loss of one H atom from adsorbed Mo(CH₂CHCHCH₂)₃ to the Mo(110) surface, leaving Mo(CH₂CHCHCH₂)₂(CH₂CHCHCH)* and H*, at a hydrogen precoverage of 11.4 atoms per nm², lateral cell area: 1.75 nm² by rev-vdW-DF2 (remark: the barrier may be far too high, as the path may not begin at the reactant's lowest pose) → C-H distance in the transition state (breaking bond) 1.77 Å, magnitude of the transition state's imaginary frequency (rigid slab) 682 cm-1, net Bader charge on the adsorbate in the transition state -2.50 e, zero-point correction to the forward barrier -0.16 eV
OSG network (SiCOH) of composition Si₃₀C₁₀O₅₅H₃₀ with a third as many CH3 groups as silicon atoms, reaction Si-CH3 + CH3OH → Si-OCH3 + CH4 of one molecule with one Si-CH3 bond, at a representative bond of 1.83 Å, the attacked Si has O at 1.61, 1.63 and 1.65 Å and C at 1.83 Å, the leaving C has 3 H and 1 Si at angles of 110°, 111°, 112° to the bond by rev-vdW-DF2 on r2SCAN+rVV10 geometries (remark: barely checked against measurements; the glass is a bond-switching model; probably about 0.2 eV too low, to judge by coupled cluster on molecules) → transition-state energy (relative to the free gas and the empty glass) 1.73 eV, activation barrier (from the molecule's lowest state beside the bond) 2.19 eV
adsorbed Ni atom on free-standing monolayer 2H-MoS₂ under 2% biaxial compressive strain by hybrid DFT (HSE06) (remark: a hybrid suits the metal reservoir poorly; not checked against measurements) → formation energy when neutral (from fcc Ni) 1.57 eV
tantalum heminitride (No. 164), free-standing wire, 0.65 nm across and running along [0001],, 12-atom Ta₈N₄ repeat unit, axial transport at 300 K by DFT (r2SCAN) (remark: not checked against measurements; magnetic here, unlike the bulk, perhaps spuriously; another spin state competes; very sensitive to the Fermi level) → ballistic conductance (Fermi level shifted by -0.2 eV) 1.52 G₀, ballistic conductance (Fermi level shifted by -0.1 eV) 1.21 G₀, ballistic conductance (Fermi level shifted by +0.1 eV) 1.27 G₀, ballistic conductance (Fermi level shifted by +0.2 eV) 2.17 G₀
amorphous In-Ga-Zn-O (In:Ga:Zn = 2:1:3), O atom (bonded to 3 In and 1 Ga; 3.42 Å from the defect) at an O vacancy (charge +2; the missing O was bonded to 1 Ga and 3 Zn; nearest metals Zn at 2.3 Å, Zn at 2.4 Å, Zn at 2.6 Å, Ga at 3.0 Å and Zn at 3.4 Å) by DFT (r2SCAN) (remark: not checked against measurements; a learned potential made the glass; without the cell's charged background, about 0.2 eV higher per unit of positive charge; with the core hole its sign may differ) → initial-state O 1s binding-energy shift (relative to its element's mean in the defect-free film) 0.00 eV, initial-state O 1s binding-energy shift (relative to the same atom without the defect) -0.15 eV
elementary step MoCl₄* → MoCl₃* + Cl* on the Si termination of tetragonal MoSi₂(112) at 7.3 nm⁻² H precoverage, lateral cell area: 1.24 nm² by r2SCAN+rVV10//rev-vdW-DF2 (remark: the same calculation in rev-vdW-DF2 missed its lab check on clean surfaces' barriers; the layer rearranges into a higher form than its reference, and a lower one may exist) → activation barrier from the adsorbed reactant 0.27 eV, energy of the transition state relative to the gas-phase reactant -1.84 eV, energy of the transition state less that on the clean surface, both relative to the gas 0.85 eV
the gas-phase insertion SiHCl3 + GeH2 → GeH2ClSiHCl2 by PW6B95-D3(BJ)//ωB97X-D3(BJ) → reaction enthalpy at 298 K -142.4 kJ/mol
beta-Si3N4 (P63/m), Al on Si's site next to Mg on Si's site, charge 0, spin 1/2, about C1 symmetry, nucleus: Mg with 4 N at 1.91 to 2.05 Å, part of the defect, 2.05 Å from the atom with the most spin by DD-PBE0 on HSE06 geometries → quadrupole coupling eQVzz/h of ²⁵Mg -17.5 MHz, net spin on the atom (in its Voronoi cell) -0.003 electrons